Computed values

With r2SCAN shifted to the HSE06 gap, we obtain for Ba3SrZn2W2O12 in R3m a static refractive index n(0) of 2.11, an ε∞ of 4.47, a RI at 589 nm of 2.17, a long-wavelength birefringence of 0.001, a 589 nm birefringence of 0.001 and an Abbe value of 29.

Calculations on KAgTeBr6 in P312 with r2SCAN shifted to the HSE06 gap + spin-orbit coupling yield a static refractive index n(0) of 2.15, an ε∞ of 4.63, a RI at 589 nm of 2.34, a long-wavelength birefringence of 0.064, a 589 nm birefringence of 0.116 and an optical absorption edge at 1 μm⁻¹ (direct transitions only) of 2.65 eV.

Calculations on KTlReF6 in P-31c with r2SCAN shifted to the HSE06 gap yield a static refractive index n(0) of 1.57, an ε∞ of 2.48, a RI at 589 nm of 1.59, a long-wavelength birefringence of 0.014, a 589 nm birefringence of 0.014 and an Abbe value of 43.

With r2SCAN shifted to the HSE06 gap, we obtain for CsCuMgF6 in Imma a static refractive index n(0) of 1.59, an ε∞ of 2.54, a RI at 589 nm of 1.64, a long-wavelength birefringence of 0.057, a 589 nm birefringence of 0.080 and an Abbe value of 17.